Simulation summary

| formula | space group | system | method | remark | result |
|---|---|---|---|---|---|
| SnGeSi | C2/m | -2.4% biaxial strain in the (100) plane | HSE06 hybrid DFT | - | lowest optical phonon at the zone centre (negative if imaginary) 58.22 cm⁻¹ |
| MoCr2Al | Fm-3m | - | AM05 | - | lowest optical phonon at the zone centre (negative if imaginary) 210.5 cm⁻¹ |
| MgAgCl3 | R-3 | - | PET-OMAD-S+D3(BJ) (machine-learned potential) | - | lowest optical phonon at the zone centre (negative if imaginary) 33.85 cm⁻¹ |
| ordered In0.5Ga0.5As0.75Sb0.25 | P3m1 | -1% biaxial strain in the (0001) plane | DFT (PBEsol) | - | lowest optical phonon at the zone centre (negative if imaginary) 26.60 cm⁻¹ |
| FrCdCl3 | Pm-3m | +1.5% shear strain between [110] and [001] | r2SCAN meta-GGA | - | lowest optical phonon at the zone centre (negative if imaginary) 48.96 cm⁻¹; mean electronic relative permittivity 3.281; long-wavelength refractive index (mean over directions) 1.811 |
| GaAl2Sb3 | Pmn2_1 | - | DFT (PBEsol) | - | lowest optical phonon at the zone centre (negative if imaginary) 43.66 cm⁻¹; mean lattice thermal conductivity at 300 K 30.76 W/(m K); mean lattice thermal conductivity at 300 K with a single isotope of each element 31.29 W/(m K) |
| ordered Sr0.5Ca0.5NbB4 | Immm | - | r2SCAN meta-GGA | - | lowest optical phonon at the zone centre (negative if imaginary) 155.2 cm⁻¹ |
| LaAgOS (lanthanum silver oxysulfide) | Cmme | - | WC | - | lowest optical phonon at the zone centre (negative if imaginary) -30.18 cm⁻¹ |
| beta-cristobalite silica | I-42d | +3% biaxial strain in the (110) plane | non-SCC DFTB (tight binding) | - | lowest optical phonon at the zone centre (negative if imaginary) 118.0 cm⁻¹ |
| TiAs2 | P6422 | - | PET-OMat-S (machine-learned potential) | - | lowest optical phonon at the zone centre (negative if imaginary) 90.01 cm⁻¹ |
| Ni3N (nickel nitride) | P6_322 | +2.4% biaxial strain in the (10-10) plane | r2SCAN meta-GGA | - | lowest optical phonon at the zone centre (negative if imaginary) 131.8 cm⁻¹ |
| Ba2IrZnN | P4/mmm | - | HSE06 hybrid DFT | - | lowest optical phonon at the zone centre (negative if imaginary) 32.19 cm⁻¹ |
| Cs2TiCl4Br2 | C2/m | on the lattice of Cs2HfCl4Br2 | HSE06 hybrid DFT | - | lowest optical phonon at the zone centre (negative if imaginary) 30.26 cm⁻¹ |
| Ir2Si | P-62m | on the lattice of Pt2Si | r2SCAN meta-GGA | - | lowest optical phonon at the zone centre (negative if imaginary) -78.08 cm⁻¹ |
| Ag2GaTlO4 | P-3m1 | - | DFT (PBEsol) | - | lowest optical phonon at the zone centre (negative if imaginary) 21.55 cm⁻¹ |
| ordered CuGaSe0.5Te1.5 | C2 | -3.6% biaxial strain in the (001) plane | HSE06 hybrid DFT | - | lowest optical phonon at the zone centre (negative if imaginary) 55.54 cm⁻¹ |
| KSnS3 | P-1 | -4.5% biaxial strain in the (001) plane | DFT (PBEsol) | - | lowest optical phonon at the zone centre (negative if imaginary) 62.74 cm⁻¹ |
| Cd5ZnSSe5 | R3 | - | HSE12s | - | lowest optical phonon at the zone centre (negative if imaginary) 40.63 cm⁻¹ |
| LaCuSe2 | R-3m | - | rev-vdW-DF2 | doubtful: the pseudopotential, basis or grid may have caused an error | lowest optical phonon at the zone centre (negative if imaginary) -50.62 cm⁻¹ |
| InSbO4 (indium antimonate) | Cmcm | - | DFT (PBEsol) | - | lowest optical phonon at the zone centre (negative if imaginary) 92.31 cm⁻¹ |
| LuMoO4I | C2/m | - | DFT (PBEsol) | - | lowest optical phonon at the zone centre (negative if imaginary) 31.01 cm⁻¹ |
| Zr4NiPd | I422 | - | MACE-MPA-0 (machine-learned potential) | - | lowest optical phonon at the zone centre (negative if imaginary) 76.94 cm⁻¹ |
| Co4PtNi | P6/mmm | at 6 GPa | EAM (force field) | - | lowest optical phonon at the zone centre (negative if imaginary) -98.13 cm⁻¹ |
| ordered Sn0.5Ge0.125Si0.375 | Pmm2 | - | PET-OMat-S (machine-learned potential) | - | lowest optical phonon at the zone centre (negative if imaginary) 46.52 cm⁻¹ |